amorphous MoO3 with 4.1 OH per nm² (a model of molybdenum's native oxide) versus amorphous SiO2 with 4.1 OH per nm², initial uptake of HfCl4 with no inhibitor, precursor at 10 Pa | transition-state theory on r2SCAN+rVV10 (no better than guessing on published processes) (remark: this method missed its lab check on sticking probabilities; first steps on ideal surfaces, not a film's selectivity; one patch of a glass that a learned potential made; the slab has a lower form; this approach missed its lab check on selectivity) | base-10 logarithm of the oxidized-Mo-to-SiO₂ uptake rate ratio at 150 °C: 0.0 | base-10 logarithm of the oxidized-Mo-to-SiO₂ uptake rate ratio at 250 °C: -0.1 | base-10 logarithm of the oxidized-Mo-to-SiO₂ uptake rate ratio at 350 °C: -0.2